## CoFeAlO4 in #91
r2SCAN+U results
number of 3d electrons per cobalt atom in filled states: 7.2
centroid of the occupied Co 3d PDOS (E_VBM = 0): -2.78 eV
number of 3d electrons per iron atom in filled states: 5.6
centroid of the occupied Fe 3d PDOS (E_VBM = 0): -6.31 eV
number of 3p electrons per aluminum atom in filled states: 0.6
centroid of the occupied Al 3p PDOS (E_VBM = 0): -4.98 eV

## Zn4(P2Se6)3 in #12
r2SCAN+rVV10 results
number of 3d electrons per zinc atom in filled states: 10
centroid of the occupied Zn 3d PDOS (E_VBM = 0): -6.64 eV
number of 3p electrons per phosphorus atom in filled states: 3.0
number of 4p electrons per selenium atom in filled states: 4.5
centroid of the occupied Se 4p PDOS (E_VBM = 0): -2.61 eV